Q: What does PBEsol ΔSCF on r2SCAN+rVV10 geometries give for a surface Ga atom (bonded to 4 O; 1.6 Å below the adsorbate-free surface's top heavy atom) beside the adsorbed product of the step O-ZnEt* + H2O → O-Zn(OH)* + C2H6 (earlier: ZnEt2 binds at O-H and loses Et as C2H6) on amorphous InGaZnO4 with 6.9 OH per nm² (coverage 0.86 per nm²) (remark: its lab check passed, but had no case like this; one small patch, and a learned potential made the glass; the surface is metastable, as it has a lower form; the product may have lower forms)?
A: The gallium 2p3/2 core-electron binding energy shift (ΔCEBE) from the same level in the substrate is 0.54 eV.